Computed values

With r2SCAN+D3(BJ), we obtain for LaSb<sub>2</sub>As<sub>3</sub> (P-6m2, #187) (remark: doubtful) a near-Fermi-level density of states (DOS, window half-width ≈ 0.2 eV) of 0.292 states/eV per atom.
Calculations on NbFeSr<sub>2</sub>O<sub>6</sub> (P4/mmm, #123) with LDA yield a near-Fermi-level density of states (DOS, window half-width ≈ 0.2 eV) of 0.283 states/eV per atom, a near-E<sub>F</sub> spin polarization of -37.66 % and a largest local magnetic moment (spin contribution) of 2.934 Bohr magnetons.
With PBEsol, we obtain for TaScB<sub>2</sub> (Pmn2<sub>1</sub>, #31) (+0.75% uniaxial strain along [010]) a near-Fermi-level density of states (DOS, window half-width ≈ 0.2 eV) of 0.514 states/eV per atom, a ΔE vs. the undeformed cell of 0.687 meV per atom and a σ (uniaxial, tension positive) of 2.558 GPa.
Calculations on Li2AgAl (Fm-3m) with PBEsol yield a near-Fermi-level density of states (DOS, window half-width ≈ 0.2 eV) of 0.302 states/eV per atom, an avg. Fermi velocity v<sub>F</sub> of 10.48 10⁵ m/s, a G<sub>Hill</sub> of 20.63 GPa, a VRH Young's modulus of 54.27 GPa, a C<sub>11</sub> of 53.30 GPa and a C<sub>12</sub> of 46.87 GPa.
With PBEsol, we obtain for Al<sub>5</sub>AuW<sub>2</sub> (P4/mmm, #123) (remark: doubtful) a near-Fermi-level density of states (DOS, window half-width ≈ 0.2 eV) of 0.212 states/eV per atom.
With PBEsol, we obtain for CrCdSi (C2, #5) (on the lattice of PbCrSi) (remark: doubtful) a near-Fermi-level density of states (DOS, window half-width ≈ 0.2 eV) of 0.615 states/eV per atom, a near-E<sub>F</sub> spin polarization of -20.01 % and a largest local magnetic moment (spin contribution) of 1.498 Bohr magnetons.
With LDA, we obtain for Al<sub>8</sub>YCa (Cmmm, #65) a near-Fermi-level density of states (DOS, window half-width ≈ 0.2 eV) of 0.493 states/eV per atom.
Calculations on GeNb<sub>3</sub>C<sub>3</sub>Sn (P3m1, #156) with r²SCAN yield a near-Fermi-level density of states (DOS, window half-width ≈ 0.2 eV) of 0.443 states/eV per atom.
With PBEsol, we obtain for NbFeBa<sub>2</sub>O<sub>6</sub> (Pmm2, #25) a near-Fermi-level density of states (DOS, window half-width ≈ 0.2 eV) of 0.221 states/eV per atom, a near-E<sub>F</sub> spin polarization of -57.64 % and a largest local magnetic moment (spin contribution) of 3.410 Bohr magnetons.
With r²SCAN, we obtain for Hg<sub>2</sub>SnCdSe<sub>4</sub> (Pmmm, #47) (on the lattice of CdSnHg2S4) a near-Fermi-level density of states (DOS, window half-width ≈ 0.2 eV) of 0.167 states/eV per atom.
Calculations on ZnCoTe<sub>2</sub> (P-3m1, #164) (+1.5% uniaxial strain along [11-20], other dimensions held) with PBEsol yield a near-Fermi-level density of states (DOS, window half-width ≈ 0.2 eV) of 0.698 states/eV per atom, an avg. Fermi velocity v<sub>F</sub> of 4.363 10⁵ m/s, a ΔE vs. the undeformed cell of 1.259 meV per atom and a σ (uniaxial, tension positive) of 1.955 GPa.
Calculations on Co<sub>6</sub>WAl (P4/mmm, #123) with r²SCAN yield a near-Fermi-level density of states (DOS, window half-width ≈ 0.2 eV) of 0.739 states/eV per atom, a near-E<sub>F</sub> spin polarization of -73.76 % and a largest local magnetic moment (spin contribution) of 1.554 Bohr magnetons.